RPBE predicts that C diffusion along the coincidence interface of Cu(111) with N-terminated TiN(111) (matched at 4:3 surface cells, rotated by 30°, TiN strained by -2.4% and -2.4%) (remark: the same calculation in r2SCAN missed its lab check; an idealized interface) has an E_m(C_i) along [-101] of 0.84 eV and an E_m(C_i) along [1-21] of 0.84 eV.